First-principles data

Compound; Space group; System; Method; Remark; Result; lab value
Zn2CdGa2GeO8; Cm; -; PBE+D3(BJ); doubtful: it includes the strain energy of another functional's geometry; energy of formation -1.50 eV/atom; -
(100) ordered Si1.5Ge0.5C surface; I-4m2; d_slab = 9.8 Å; PBEsol+D3(BJ); -; work function 4.48 eV; -
(0001) alpha-titanium surface; -; d_slab = 6.8 Å; CHGNet 0.3.0 (machine-learned potential); -; surface energy 0.64 J/m2; Ti (P63/mmc): mean surface energy 1.7 J/m²
HfZrAu4; C2/m; (100) surface, 17.4 Å film; GGA-PBEsol; -; "mean distance to the nearest neighbour 2.867 Å; distance between the film's outermost nuclei 15.97 Å; shortest distance between two atoms 2.824 Å"; -
tantalum digermanide (TaGe2); Fddd; (001) slab, d_slab = 6.7 Å; GGA-PBEsol; -; calculated band gap 0.00 eV; bulk TaGe2 (C40, P6222): band gap 0 eV (a metal, no gap)
boron nitride (BN); -; 2D slab; PBE+D3(BJ); -; mean in-plane Young's modulus of the sheet 276.5 N/m; -
ordered Hf0.5Ti0.5Si2; F222; Va_Si^{×} center (14-fold site), 36-atom supercell; GGA-PBEsol; -; density of states within about 0.4 eV of the Fermi level 0.415 states/eV per atom; -
CaZnCu4O6; Pmm2; -; MACE-MPA-0 (machine-learned potential); -; volume 11.6 Å³/atom; -